When a (11-20)-oriented surface of Au3Hg in No. 194 is calculated with r²SCAN, the electron work function is 4.75 eV.

We ran GGA-PBEsol on a (0001)-oriented surface of Hf4O in No. 164 and found that its electron work function is 4.14 eV.

When a (112)-oriented surface of SrGe2 in No. 141 is calculated with r²SCAN, the electron work function is 3.57 eV.

When a (0001)-oriented surface of CsKAs in No. 166 is calculated with r2SCAN+rVV10, the electron work function is 1.71 eV.

When a (11-20)-oriented surface of LiCu2Sn in No. 194 is calculated with r²SCAN, the electron work function is 4.14 eV.

We ran r²SCAN on a (10-14)-oriented surface of AgZn3 in No. 166 and found that its electron work function is 4.51 eV.

We ran r²SCAN on a (010)-oriented surface of Zr8Re in No. 12 and found that its electron work function is 3.96 eV.

When a (100)-oriented surface of Ti2VWC4 in No. 119 is calculated with r²SCAN, the electron work function is 3.87 eV.

When the (001) surface of KSr3Ti2Ta2O12 in P4/mmm (another cut) is calculated with r²SCAN, the electron work function is 1.21 eV.

We ran r2SCAN+rVV10 on a (0001)-oriented surface of KSrCu2Sb2 in No. 164 and found that its electron work function is 1.57 eV.

When the (001) surface of TiV2Cu in P4/nmm is calculated with r²SCAN, the electron work function is 4.58 eV.

We ran r²SCAN on the (11-20) surface of MnNi4Ga3 in R-3m and found that its electron work function is 4.77 eV.